[HISS] O-deficient site (V_O) with added H close to the a-HfO2/a-SiO2 interface, 1.5 Å into the amorphous SiO2 from interface 1 (remark: one site in one model; the passivant doesn't stay bonded at the defect; its depth differs with its charge; the same calculation in HSE06 missed its lab check): thermodynamic charge-state transition energy (+3/+1) measured from the valence band top of amorphous HfO2 = 2.77 eV
[DFT-HSE06] near-interfacial O_i defect in an a-HfO2/a-Al2O3 stack, 1.7 Å into the amorphous Al2O3 from interface 1, bonded to 2 Al + 1 Hf at charge +2, bonded to 3 Al at charge -2 (remark: one site in one model; a metastable level; includes a wider rearrangement of the stack; its depth differs with its charge; this method missed its lab check): thermodynamic charge-state transition energy (-1/-2) measured from the valence band top of amorphous HfO2 = 1.66 eV, E_CBM(a-HfO2) − ε(-1/-2) = 3.89 eV, thermodynamic charge-state transition energy (-1/-2) measured from the valence band top of amorphous Al2O3 = 1.75 eV, E_CBM(a-Al2O3) − ε(-1/-2) = 3.69 eV